Computed values

When Na3AgPd2Te4 in Pmn21, No. 31 is calculated with an optimally tuned hybrid with spin-orbit coupling, the theoretical band gap is 1.14 eV.
When MgW2MoN6 in R3m, No. 160 is calculated with HSE06 hybrid DFT, the theoretical band gap is 1.56 eV.
We ran r2SCAN meta-GGA on CoAgSnGe2 in P3121, No. 152 and found that its theoretical band gap is 0.00 eV.
We ran r2SCAN meta-GGA on Ga2N in P21, No. 4 (treated as non-magnetic) and found that its theoretical band gap is 0.00 eV.
We ran r2SCAN meta-GGA on ordered In0.125Ga0.875As in F-43m, No. 216 and found that its theoretical band gap is 0.68 eV.
We ran HSE06 hybrid DFT on SrSiAs2 in I-42d and found that its theoretical band gap is 1.40 eV.
We ran r2SCAN+rVV10 on Sn3SbAs in C2/m, No. 12 and found that its theoretical band gap is 0.00 eV.
We ran r2SCAN meta-GGA on Mn3ReO8 in P-3m1, No. 164 and found that its theoretical band gap is 0.00 eV.
When BaV3NS4 in Pmmn, No. 59 is calculated with r2SCAN meta-GGA, the theoretical band gap is 0.21 eV.
When Te2O4I in P-1 is calculated with r2SCAN+rVV10, the theoretical band gap is 2.16 eV.
We ran r2SCAN+rVV10 on YInHfTe5 in Pnma and found that its theoretical band gap is 0.45 eV.
When orthorhombic SrZrO3 in Pnma, No. 62 is calculated with DD-r2SCANH with spin-orbit coupling, the theoretical band gap is 6.34 eV.
We ran HSE06 hybrid DFT on YbBO3 in R-3c and found that its theoretical band gap is 4.53 eV.
When YBiHfO5 in P212121, No. 19 is calculated with r2SCAN+rVV10, the theoretical band gap is 3.84 eV.
We ran r2SCAN+U on CoGa2O5 in P-1, No. 2 and found that its theoretical band gap is 1.50 eV.
We ran r2SCAN meta-GGA on Nb8Fe7IrSb8 in F-43m and found that its theoretical band gap is 0.00 eV.